cubic PtTl4 (Im-3m, No. 229), at 2 GPa by PBEsol → N(E) within ~0.2 eV of E_F 0.579 states/eV per atom
L11 PtCu, -1% equibiaxial strain in (0001) by PBE → N(E) within ~0.2 eV of E_F 0.418 states/eV per atom, average v_F 7.618 10⁵ m/s, average in-plane normal stress (+ tensile, − compressive) -4.021 GPa
cubic LiCaIn2 (F-43m, No. 216) by PBE → N(E) within ~0.2 eV of E_F 0.546 states/eV per atom, average v_F 5.838 10⁵ m/s
trigonal Li3Ag3SbAs (P3m1, No. 156) by r2SCAN → N(E) within ~0.2 eV of E_F 0.061 states/eV per atom
orthorhombic RuCoAl (Cmcm, No. 63), +3% equibiaxial strain in (001) by PBEsol → N(E) within ~0.2 eV of E_F 0.931 states/eV per atom, degree of spin polarisation around E_F -24.05 %, highest spin magnetic moment among all atomic sites 1.621 Bohr magnetons, average in-plane normal stress (+ tensile, − compressive) 10.23 GPa
trigonal ordered SnS1.5Se0.5 (P3m1, No. 156), at 1.5 GPa by PBE+D3(BJ) (remark: doubtful) → N(E) within ~0.2 eV of E_F 0.357 states/eV per atom
tetragonal AgCuSn (I4mm, No. 107), at 16 GPa by LAK → N(E) within ~0.2 eV of E_F 0.234 states/eV per atom, average v_F 11.36 10⁵ m/s
monoclinic Cd2Si2As3I3 (Cm, No. 8), at the lattice parameters of Cd2Si2As3Br3 by rev-vdW-DF2 → N(E) within ~0.2 eV of E_F 0.303 states/eV per atom
rhombohedral NiAgCu2 (R3m, No. 160), under uniaxial strain of +2% in the [0001] direction by PBE → N(E) within ~0.2 eV of E_F 0.581 states/eV per atom, average v_F 5.125 10⁵ m/s, strain energy 2.657 meV/atom, longitudinal stress in uniaxial tension (+) or compression (−) 3.277 GPa
hexagonal BaMoS3 (P63/mmc, No. 194) by PBEsol → N(E) within ~0.2 eV of E_F 0.416 states/eV per atom, degree of spin polarisation around E_F 66.39 %, highest spin magnetic moment among all atomic sites 1.023 Bohr magnetons
cubic Laves phase HfW2 by LDA → N(E) within ~0.2 eV of E_F 0.436 states/eV per atom
ReSeTe, sheet by PBE → N(E) within ~0.2 eV of E_F 0.772 states/eV per atom
CSi7 (Pm) by WC → N(E) within ~0.2 eV of E_F 0.076 states/eV per atom
orthorhombic Ta2Nb3C2N3 (Amm2, No. 38), biaxially strained by +2% in the (001) plane, cell otherwise fixed by RPBE → N(E) within ~0.2 eV of E_F 0.525 states/eV per atom
hexagonal WAsBr (P-6m2, No. 187) by PBE+D3(BJ) → N(E) within ~0.2 eV of E_F 0.746 states/eV per atom
tetragonal RhAl3 (P4/mmm, No. 123) by RPBE+SOC → N(E) within ~0.2 eV of E_F 0.418 states/eV per atom, average v_F 7.123 10⁵ m/s
tetragonal BaPbSn2Se6 (P4/mmm, No. 123) by r2SCAN → N(E) within ~0.2 eV of E_F 0.371 states/eV per atom
rhombohedral AlNbCSi (R3m, No. 160), at the lattice parameters of VNbCSi by optB88-vdW → N(E) within ~0.2 eV of E_F 0.301 states/eV per atom, average v_F 5.753 10⁵ m/s
orthorhombic Ca2AgSn (Amm2, No. 38) by revPBE (remark: doubtful: the k-mesh, or the interpolation on it, may be too coarse) → N(E) within ~0.2 eV of E_F 0.538 states/eV per atom, average v_F 4.310 10⁵ m/s
tetragonal CuGaSeTe (P4/mmm, No. 123) by PBE → N(E) within ~0.2 eV of E_F 0.448 states/eV per atom, average v_F 7.070 10⁵ m/s
trigonal Ta2CN (P3m1, No. 156), -3% equibiaxial strain in (0001) by optB86b-vdW → N(E) within ~0.2 eV of E_F 0.534 states/eV per atom, average v_F 3.830 10⁵ m/s
Cu2Al3 (R-3m) by PBE → N(E) within ~0.2 eV of E_F 0.318 states/eV per atom
EuGe2-type CaSi2 by PBEsol → N(E) within ~0.2 eV of E_F 0.203 states/eV per atom, average v_F 6.586 10⁵ m/s, arithmetic mean of the Voigt and Reuss shear moduli 33.09 GPa, VRH Young's modulus 84.49 GPa, ΔE relative to R-3m 16.06 meV/atom, Poisson's ratio (Voigt–Reuss–Hill average) 0.277
TiMoS2Te2 (P3m1) by MS2 → N(E) within ~0.2 eV of E_F 0.306 states/eV per atom
orthorhombic InAu2Sb3 (Imm2, No. 44) by PBEsol → N(E) within ~0.2 eV of E_F 0.437 states/eV per atom
TiCrC2 (R-3m), -1.6% biaxial strain in the (0001) plane by PBEsol → N(E) within ~0.2 eV of E_F 0.422 states/eV per atom, average v_F 3.088 10⁵ m/s, strain energy 9.398 meV/atom, average in-plane normal stress (+ tensile, − compressive) -10.84 GPa
W6PtAl (Pm-3), +1.5% biaxial strain in the (001) plane by r2SCAN → N(E) within ~0.2 eV of E_F 0.411 states/eV per atom
hexagonal NbP (P-6m2, No. 187) by PBEsol → N(E) within ~0.2 eV of E_F 0.254 states/eV per atom
tetragonal HfTa2NbC4 (I4/mmm, No. 139), +2.25% equibiaxial strain in (110) by PBE → N(E) within ~0.2 eV of E_F 0.302 states/eV per atom
β1-Cu3Al (Fm-3m) by PBEsol → N(E) within ~0.2 eV of E_F 0.268 states/eV per atom, average v_F 11.89 10⁵ m/s
rhombohedral GeSi2C2 (R3m, No. 160), at 1.5 GPa by GFN1-xTB (tight binding) (remark: doubtful: it relaxed to a cell whose proportions differ from the given one's by over 8%) → N(E) within ~0.2 eV of E_F 0.323 states/eV per atom
orthorhombic Cu4PdNiSn2 (Pmm2, No. 25), biaxially strained by -3% in the (001) plane, cell otherwise fixed by LDA → N(E) within ~0.2 eV of E_F 0.360 states/eV per atom